Calculated properties

According to r2SCAN, Al₅Cu₂La in Immm has a shear modulus of 67 GPa and a Young's modulus of 163 GPa.

At the r2SCAN+D4 level, AlGeTe₃ in P3̄1m shows a shear modulus of 16 GPa and a Young's modulus of 39 GPa.

At the r2SCAN level, Li3In2 in R-3m shows a shear modulus of 26 GPa and a Young's modulus of 63 GPa.

According to r2SCAN+U, O₄₈PbSr₇W₁₆ in C2/m has a shear modulus of 39 GPa and a Young's modulus of 104 GPa.